DFT results

As on Ga's site in Ga8As7P (F-43m) (site 16e at 0.13 0.13 0.13) was studied in r²SCAN with HSE06 band edges (remark: further charges may be stable), where its trap level E_t − E_v (+2/+1) equals 0.38 eV, its trap depth E_c − E_t (+2/+1) equals 1.12 eV, its trap level E_t − E_v (+1/0) equals 0.74 eV and its trap depth E_c − E_t (+1/0) equals 0.75 eV. Within r²SCAN with HSE06 band edges, the Be self-interstitial in wurtzite beryllium telluride is found to have a trap level E_t − E_v (-1/-2) of 2.70 eV, a trap depth E_c − E_t (-1/-2) of 0.21 eV, a trap level E_t − E_v (-2/-3) of 2.91 eV and a trap depth E_c − E_t (-2/-3) of 0.01 eV. Within HSE, Al on Zn's site in Zn3InGaO6 (R3m) (site 3a at 0 0 0.12) is found to have a trap level E_t − E_v (+1/0) of 2.77 eV and a trap depth E_c − E_t (+1/0) of 0.03 eV. Cl on O's site in BaSr2O3 (Immm) (site 4j at 0.5 0 0.18) was studied in HSE, where its trap level E_t − E_v (+1/0) equals 3.92 eV and its trap depth E_c − E_t (+1/0) equals 0.00 eV. Antisite Mg on the In sublattice in AgMg2InS4 (I-42m) was studied in DD-RSH-CAM, where its trap level E_t − E_v (+1/-1) equals 1.18 eV and its trap depth E_c − E_t (+1/-1) equals 2.44 eV. Within HSE, the Ti self-interstitial in In2Ti2O7 (C2/m) is found to have a trap level E_t − E_v (+4/+3) of 2.64 eV, a trap depth E_c − E_t (+4/+3) of 2.22 eV, a trap level E_t − E_v (+1/0) of 4.28 eV and a trap depth E_c − E_t (+1/0) of 0.58 eV. An O vacancy in tritin tetraoxide (P4_2/mbc) (8g site at (0.33, 0.83, 0.25)) was studied in HSE, where its trap level E_t − E_v (+2/+1) equals 0.60 eV, its trap depth E_c − E_t (+2/+1) equals 1.76 eV, its trap level E_t − E_v (+1/0) equals 0.70 eV, its trap depth E_c − E_t (+1/0) equals 1.66 eV, its trap level E_t − E_v (0/-1) equals 2.02 eV and its trap depth E_c − E_t (0/-1) equals 0.33 eV. Li on Mg's site in CaMgP2O7 (P-1) was studied in DD-RSH-CAM (remark: further charges may be stable), where its trap level E_t − E_v (0/-1) equals 2.40 eV and its trap depth E_c − E_t (0/-1) equals 7.33 eV. The Ca self-interstitial in Ca6SnO8 (Fm-3m) was studied in HSE (remark: further charges may be stable), where its trap level E_t − E_v (+2/0) equals 4.33 eV and its trap depth E_c − E_t (+2/0) equals 0.58 eV. Within r²SCAN+rVV10 with HSE06 band edges, Mg on Cu's site in CuTiPSe5 (P-1) (site 2i at 0.04 0.35 0.37) is found to have a trap level E_t − E_v (+1/0) of 0.44 eV and a trap depth E_c − E_t (+1/0) of 0.49 eV. Within r²SCAN, the complex formed by Sr at the Hf position and Y at the Zr position in hafnium zirconate (Pc) (alloy in an ordered configuration) (remark: the host may rearrange around Sr_Hf–Y_Zr(0)) is found to have a trap level E_t − E_v (0/-1) of 0.18 eV. The complex formed by Ga at the Zr position and Y at the Zr position in monoclinic zirconium oxide was studied in HSE (remark: the host may rearrange around Ga_Zr–Y_Zr(0)), where its trap level E_t − E_v (0/-2) equals 1.45 eV and its trap depth E_c − E_t (0/-2) equals 3.76 eV. Within r²SCAN with HSE06 band edges, an O vacancy in Ca6HfO8 (Fm-3m) (crystallographic site 24e, x/a = 0.22, y/b = 0, z/c = 0) (remark: further charges may be stable) is found to have a trap level E_t − E_v (+2/+1) of 2.75 eV, a trap depth E_c − E_t (+2/+1) of 3.10 eV, a trap level E_t − E_v (+1/0) of 4.22 eV and a trap depth E_c − E_t (+1/0) of 1.62 eV. Interstitial O in IrV3O9 (C2/c) was studied in HSE (remark: further charges may be stable), where its trap level E_t − E_v (-1/-2) equals 0.56 eV and its trap depth E_c − E_t (-1/-2) equals 1.11 eV. P at the N position in SrSi6N8 (Imm2) (Wyck. 4c, x/a = 0.21, y/b = 0, z/c = 0.56) was studied in r²SCAN with HSE06 band edges, where its trap level E_t − E_v (+2/+1) equals 0.24 eV, its trap depth E_c − E_t (+2/+1) equals 4.21 eV, its trap level E_t − E_v (+1/0) equals 1.15 eV and its trap depth E_c − E_t (+1/0) equals 3.31 eV. Within r²SCAN with HSE06 band edges, a Se vacancy in Mg6SeS5 (C2/m) is found to have a trap level E_t − E_v (+2/+1) of 2.22 eV, a trap depth E_c − E_t (+2/+1) of 1.32 eV, a trap level E_t − E_v (+1/0) of 2.60 eV and a trap depth E_c − E_t (+1/0) of 0.93 eV. Within HSE, Mg at the Ga position in K2LiGaF6 (Fm-3m) (remark: further charges may be stable) is found to have a trap level E_t − E_v (0/-1) of 1.36 eV and a trap depth E_c − E_t (0/-1) of 7.67 eV. Within HSE, a Ge vacancy in BeGeN2 (Pna2_1) (remark: further charges may be stable) is found to have a trap level E_t − E_v (-2/-3) of 2.85 eV, a trap depth E_c − E_t (-2/-3) of 2.18 eV, a trap level E_t − E_v (-3/-4) of 3.48 eV and a trap depth E_c − E_t (-3/-4) of 1.54 eV. Li at the Ca position in CaZn2As2 (P-3m1) was studied in r²SCAN with HSE06 band edges, where its trap level E_t − E_v (0/-1) equals 0.01 eV and its trap depth E_c − E_t (0/-1) equals 1.27 eV. Mo at the C position in 4H-carborundum (P6_3mc) (2b site (1/3, 2/3, 0.44)) was studied in DD-RSH-CAM (remark: further charges may be stable), where its trap level E_t − E_v (0/-1) equals 3.16 eV and its trap depth E_c − E_t (0/-1) equals 0.20 eV. I on Se's site in Rb4Th2(P2Se6)3 (P-1) (site 2i at 0.27 0.03 0.98) was studied in HSE (remark: further charges may be stable), where its trap level E_t − E_v (+1/-1) equals 1.27 eV and its trap depth E_c − E_t (+1/-1) equals 1.07 eV. A Sr vacancy in Sr4BiI5 (C2/m) (4i site at (0.17, 0, 0.11)) was studied in r²SCAN+rVV10 with HSE06 band edges (remark: further charges may be stable), where its trap level E_t − E_v (-1/-2) equals 1.09 eV and its trap depth E_c − E_t (-1/-2) equals 0.90 eV. Within r²SCAN with HSE06 band edges, the F self-interstitial in AcScF6 (R-3) is found to have a trap level E_t − E_v (+1/0) of 1.19 eV, a trap depth E_c − E_t (+1/0) of 7.85 eV, a trap level E_t − E_v (0/-1) of 2.34 eV and a trap depth E_c − E_t (0/-1) of 6.70 eV. H at an interstitial site in BiSb3Te6 (R-3m) was studied in HSE, where its trap level E_t − E_v (+1/-1) equals 0.41 eV and its trap depth E_c − E_t (+1/-1) equals 0.11 eV. Within r²SCAN with HSE06 band edges, a Si vacancy in BaSi6N8 (Imm2) (4d site at (0, 0.37, 0.48)) is found to have a trap level E_t − E_v (+4/+2) of 0.45 eV, a trap depth E_c − E_t (+4/+2) of 4.07 eV, a trap level E_t − E_v (+2/+1) of 0.82 eV, a trap depth E_c − E_t (+2/+1) of 3.70 eV, a trap level E_t − E_v (-1/-2) of 1.92 eV and a trap depth E_c − E_t (-1/-2) of 2.59 eV. Within r²SCAN with HSE06 band edges, antisite Lu on the Ba sublattice in Ba3Lu4O9 (R32) (on the 3a site, fractional coordinates 0, 0, 0) (remark: The perfect crystal gains by a distortion that a defect or a carrier set off in another calculation, so it is probably unstable at 0 K, and these numbers are for the undistorted form; From another starting structure this defect rearranged the whole cell, so a lower form exists, its energies are upper limits, and its levels may be wrong) is found to have a trap level E_t − E_v (+1/0) of 4.08 eV and a trap depth E_c − E_t (+1/0) of 0.62 eV. Within r²SCAN with HSE06 band edges, Mg at the Na position in K2Na4Be2O5 (P4_2/mnm) (crystallographic site 4e, x/a = 0, y/b = 0, z/c = 0.23) (remark: further charges may be stable) is found to have a trap level E_t − E_v (+1/0) of 4.00 eV and a trap depth E_c − E_t (+1/0) of 0.14 eV. Within HSE, Mo at the vanadium position in maricite-type AgMgVO4 (remark: further charges may be stable) is found to have a trap level E_t − E_v (+1/0) of 2.89 eV and a trap depth E_c − E_t (+1/0) of 0.93 eV. A N vacancy in PNF2 (Cmc2_1) was studied in HSE, where its trap level E_t − E_v (+1/0) equals 3.35 eV, its trap depth E_c − E_t (+1/0) equals 4.31 eV, its trap level E_t − E_v (0/-1) equals 3.83 eV and its trap depth E_c − E_t (0/-1) equals 3.83 eV. Within PBE0, a vacancy of F next to a vacancy of F in CaF2 (Fm-3m) (remark: at or just beyond a band edge in HSE06) is found to have a trap level E_t − E_v (-1/-2) of 9.98 eV and a trap depth E_c − E_t (-1/-2) of 0.23 eV. Antisite Y on the W sublattice in YWN3 (C2/c) was studied in r²SCAN with HSE06 band edges, where its trap level E_t − E_v (+1/-3) equals 1.99 eV and its trap depth E_c − E_t (+1/-3) equals 1.38 eV. Sb at the Te position in indium(II) telluride (R-3m) was studied in HSE, where its trap level E_t − E_v (0/-1) equals 0.03 eV and its trap depth E_c − E_t (0/-1) equals 0.93 eV.